First-principles data

A-La$_2$O$_3$, Mn$_{La}$, charge -1, spin 5/2, about C3v symmetry, nucleus: La with 7 O at 2.37 to 2.82 Å, 3.91 Å from the atom with the most spin, mean of 6 alike; HSE (remark: hardly checked against measurements for such a metal; the isotropic part lacks core polarization); principal ¹³⁹La hyperfine value (smallest in size) 0.12 MHz; principal ¹³⁹La hyperfine value (middle in size) 0.38 MHz; principal ¹³⁹La hyperfine value (largest in size) 0.67 MHz